Calculated properties

amorphous 5:1:6 indium-gallium-zinc oxide, O atom (neighbours Zn at 1.95 Å (which has 4 O), Zn at 1.96 Å (4 O), Zn at 1.98 Å (4 O), In at 2.30 Å (5 O)), non-defective cell, melt-quench realization 4, spectrum broadened by 1 eV, photon energies calibrated using the experimental ZnO peak | LAK with a full core hole on r2SCAN geometries (remark: such values missed their lab check; a learned potential made the glass) | O K-edge absorption onset at a cross section of 0.25 Mb: 532.01 eV | O K-edge XAS centroid (528–548 eV): 538.27 eV | 1st peak energy in O K-XANES (of 2 peaks): 535.2 eV | photon energy of O K-edge absorption peak 2 of 2: 545.1 eV
the first intermediate in the aqueous cleavage of the Al-O bond of Al(OH)2(H2O)-OSi(OH)3 (a cluster model of a silicate of Al) by HCl, 3 further explicit waters, etchant at 1 mol/L, its parts already together, a path on which the metal first binds the new group; at this point: with the bond whole and a new group other than water on the metal | ωB97M-V/SMD//B3LYP-D4 | Al-O Wiberg bond order (bond to the leaving group): 0.59 | intrinsic atomic orbital partial charge on the central aluminum atom: 1.41 e | net atomic charge of the leaving O from IAO population analysis: -1.07 e | Wiberg bond order (WBO) of the new aluminum–chlorine bond: 0.81
reactant-side complex (gas-phase addition, WO2Cl2 + HCHO → W(HCOO)(OH)Cl2), spin singlet | r2SCAN-D4//ωB97X-D3(BJ) (remark: not checked against measurements; strong spin-orbit coupling is left out) | enthalpy at 298 K with respect to the infinitely separated reactants: -40.2 kJ mol⁻¹
an extra K atom in borosilicate glass with four B to 15 Si, charge +1, mean over cells | DD-PBE0 on r2SCAN geometries (remark: not checked against measurements; the glass is a bond-switching model; a lower path may be missing) | effective migration barrier over 10 Å, measured from the lowest site: 0.88 eV
ion-pair production in the gas phase (e + MoCl3(NH2) → MoCl2(NH2)⁺ + Cl⁻ + e) | PBE0-D3(BJ)//ωB97X-D3(BJ) (remark: not checked against measurements) | thermochemical threshold at 0 K: 8.11 eV
tetragonal rutile SnO2, oxygen-site nitrogen paired with an interstitial hydrogen atom, charge +1, spin 1/2, about Cs symmetry, nucleus: O with 1 H at 0.98 Å and 3 Sn at 2.16 to 2.24 Å, 2.72 Å from the atom with the most spin | HSE06 (remark: a lower, rearranged state exists) | atomic p spin population ρp (PAW sphere): -0.003 electrons
bare W(110) slab, reaction MoCl5 → MoCl4* + Cl* at a full inhibitor layer of 3-hexyne (bound by hexyne → C6H9* + ½ H2; 3.4 per nm²), A = 1.48 nm² per cell | r2SCAN+rVV10 (remark: not checked against measurements; the inhibitors move aside, over an unknown barrier; the top may be a constrained point on the way into the layer) | energy of the transition state with respect to the separated reactants: -0.01 eV | transition-state destabilization by the inhibitor (positive if raised), inhibited minus uninhibited surface at their respective best sites: 6.75 eV
(11-27)[1-100] symmetric tilt grain boundary of hcp Hf | LAK + Landauer transport (remark: the same calculation in r2SCAN missed its lab check; may depend on the cell's size) | ASR (area-specific resistance): 2.04 fΩ m² | R̄: 52.9 % | areal Landauer conductance: 0.2587 ×10¹⁵ S/m²
ZrO2 (Pca2₁) doped with Ge at 6.25% of the cation sublattice, (001) film, biaxial strain ε = -2%, one quasi-random cation arrangement in a Zr30Ge2O64 cell | r²SCAN (remark: not checked against measurements) | mean static dielectric constant at fixed strain: 25.3 | κ along the surface normal of the film (static, fixed strain): 30.4 | mean electronic dielectric constant: 4.99 | static k value along the long a-axis at fixed strain: 19.8 | clamped static relative permittivity along b: 25.8 | static dielectric tensor component ε33 at fixed strain, with 3 along the polar axis c: 30.4
amorphous 3:1:2 indium-gallium-zinc oxide, O atom (neighbours Ga at 1.83 Å (which has 4 O), Zn at 1.86 Å (4 O), In at 2.08 Å (5 O); 3.05 Å from the defect) at an O vacancy holding one H (charge +1; as H on metal; the missing O was bonded to 2 In, 1 Ga and 1 Zn; nearest metals In at 2.0 Å, In at 2.2 Å, Ga at 2.3 Å, Zn at 2.9 Å and Ga at 3.3 Å) | HSE06 ΔSCF on r2SCAN geometries (remark: not checked against measurements; a learned potential made the glass; without the cell's charged background, about 0.2 eV higher per unit of positive charge) | O 1s XPS binding energy shift vs. the mean over O atoms in the defect-free film: 0.18 eV
amorphous 1:1:4 indium-gallium-zinc oxide, In atom (with a share of the trapped electrons; neighbours O at 2.08, 2.18, 2.20 and 2.32 Å; nearest metal Zn at 3.10 Å; 3.29 Å from the defect) at an O vacancy holding one H (charge -1; as H on metal; the missing O was bonded to 4 Zn; nearest metals Zn at 1.9 Å, Zn at 2.1 Å, Zn at 2.1 Å, Zn at 2.8 Å and Zn at 3.0 Å) | LAK on r2SCAN geometries (remark: such values missed their lab check, which had only other elements; a learned potential made the glass; it may ionize in a larger cell; metals trap two of the electrons, and in HSE06 such forms are almost never as stable as charge +1) | C_Q(¹¹⁵In): -242 MHz | ηQ: 0.48
Cu(CH3CH(CH3)NC(CH3)NC(CH3)CH3)* → Cu* + CH3CH(CH3)NC(CH3)NC(CH3)CH3* on Cu(111) | optB88-vdW//rev-vdW-DF2 (remark: this method puts whole depositions too far uphill) | energy change of the surface reaction, each species adsorbed on its own: 0.95 eV
gaseous SeH(tBu), name: (tert-butyl)hydridoselenium | r2SCAN-D4//ωB97X-D3(BJ) (remark: not checked against measurements; the ion is at best metastable) | electron affinity (adiabatic, anion in loosely held pieces): 0.08 eV | VDE of the anion (dissociated into weakly bound fragments): 2.09 eV
formation of Mo(NH)F5* and F* from Mo(NH)F6* on the Mo/N-terminated β-Mo2N(001) slab | r2SCAN+rVV10//rev-vdW-DF2 (remark: this method puts whole depositions too far uphill; may include the slab's own magnetism) | energy change of the surface reaction, each species adsorbed on its own: -1.39 eV
reaction AlH(EtCp)* → Al(EtCp)* + H* on Al/Co-terminated CoAl(110) | harmonic transition-state theory on RPBE//rev-vdW-DF2 | lg(k_fwd/s⁻¹) at 200 °C: 12.8 | lg(k_fwd/s⁻¹) at 300 °C: 12.8 | lg(k_fwd/s⁻¹) at 400 °C: 12.9 | log10 of the site-normalized backward rate constant in s⁻¹ at unit coverages, 300 °C: -1.8
gas-phase reaction SiH2Br2 → SiHBr + HBr | transition-state theory on ωB97M-V with Lindemann falloff (remark: this method missed its lab check on main-group rates) | log10 k(T, p) in s⁻¹ for T = 300 °C, p = 100 Pa, bath gas N2: -11.2
reaction between adsorbed Al(N(CH3)2)2 and adsorbed TiBr4 yielding Al(N(CH3)2)2Br and TiBr3 adsorbates on aluminum-terminated Al3Ti(110) | RPBE//rev-vdW-DF2 (remark: this method puts whole depositions too far uphill; the program warned about an electronic state) | energy change of the surface reaction, each species adsorbed on its own: -0.03 eV
free-standing (112)-oriented anatase TiO2 film (I41/amd, 6 cation layers thick), bare surfaces | LDA on r2SCAN+rVV10 geometries (remark: not checked against measurements) | surface energy (mean of both faces): 1.09 J/m2 | abs. face-to-face vacuum-level offset: 0.01 eV
α-cristobalite SiO2(101) with a single-silanol density of 4.9 nm⁻², band of the symmetric Ru-C stretch of CH bonded to two C and Ru (one mode per cell) at the reacting site after the step O-H* + Ru(EtCp)(dmpd) → O-Ru(EtCp)* + Hdmpd (dmpd = 2,4-dimethylpentadienyl), in-plane cell area of 1.6 nm² | r2SCAN+rVV10 (remark: the product may have lower forms; less sure, as it couples to atoms that were held) | relative weight of the specified vibration in the band: 54 %
parallel bilayer of MoSi2N4 sliding from AbBcBbA BcCaCcB to AbBcBbA CaAbAaC stacking, stacking written from the bottom layer up, anion sites capitalized | LDA (remark: the same calculation in r2SCAN+rVV10 missed its lab check) | shear soliton width (Frenkel-Kontorova model): 7.88 nm
reaction Me-amd* → CH3NC(CH3)NCH2* + H* on Al/Ni-terminated NiAl(110), Me-amd: N,N'-dimethylacetamidinate | harmonic transition-state theory on RPBE//rev-vdW-DF2 | lg(k_fwd/s⁻¹) at 200 °C: -0.9 | lg(k_fwd/s⁻¹) at 300 °C: 1.4 | lg(k_fwd/s⁻¹) at 400 °C: 3.1 | log10 of the site-normalized backward rate constant in s⁻¹ at unit coverages, 300 °C: 5.8
gaseous ZrCl3(Me-amd), name: trichloro(N,N'-dimethylacetamidinato)zirconium | r2SCAN-D4//ωB97X-D3(BJ) (remark: not checked against measurements) | first vertical ionization energy: 8.38 eV | adiabatic ionisation potential (AIP): 7.98 eV | vertical EA: 0.51 eV | electron affinity E(optimized neutral) − E(optimized anion): 0.81 eV | negative-ion vertical detachment energy: 1.07 eV
gaseous GeMe3(OiPr), name: isopropoxytrimethylgermane | PBE0-D3(BJ)//ωB97X-D3(BJ) (remark: not checked against measurements) | first vertical ionization energy: 8.84 eV | adiabatic ionisation potential (AIP): 8.47 eV
β-Si3N4, silicon-site phosphorus paired with an interstitial hydrogen atom, N↑ − N↓ equivalent to 0 μB at q = +2 and 1 μB at q = +1, higher-lying local minimum at q = +2 | HISS + one-dimensional multiphonon theory with HSE06 coupling (remark: a lower electronic state was found; it has rearranged away from the named sites; one charge is never the lowest (negative U); the pair isn't bound at some charges; the carrier changes its orbital on the way; one vibration describes it poorly; such values missed their lab check badly, and real capture can be far faster) | hole capture cross-section σp at 300 K via direct multiphonon emission, defect charge q = +1 before capture: 2.3e-21 cm²